Si3As4 (P-43m, no. 215), at 600 K by DFT-r2SCAN -> lattice thermal conductivity 9.6 W/(m K), isotopically pure lattice thermal conductivity 9.6 W/(m K), lattice thermal conductivity in 100 nm grains 6.2 W/(m K), lattice thermal diffusivity 5.2 mm²/s, isochoric heat capacity 1.86 MJ/(m³ K), heat capacity weighted anharmonic linewidth percent of frequency 1.0
Au3SnP7 (P2_1/m, no. 11), electrons as charge carriers by HSE06+SOC -> highest power factor over relaxation time (with a coefficient of at least 100 microvolt per K, 600 K) 13 ×10¹⁰ W/(m K² s), highest power factor over relaxation time (with a coefficient of at least 100 microvolt per K, 900 K) 27 ×10¹⁰ W/(m K² s)
CaH2P2O7 (C2/c, no. 15) by DFT-r2SCAN -> rms displacement at 298 K (P, a) 0.088 Å, rms displacement at 298 K (P, b) 0.086 Å, rms displacement at 298 K (P, c) 0.099 Å, rms displacement at 298 K (O, a) 0.120 Å, rms displacement at 298 K (O, b) 0.105 Å, rms displacement at 298 K (O, c) 0.129 Å
Bi2O2(TeO3) (Aem2), electrons by r2SCAN+SOC -> Seebeck coefficient at 300 K (doping 1e+18 per cm³) -494 μV/K, Seebeck coefficient at 300 K (doping 1e+19 per cm³) -298 μV/K, Seebeck coefficient at 300 K (doping 1e+20 per cm³) -122 μV/K, Seebeck coefficient at 300 K (doping 1e+21 per cm³) -7 μV/K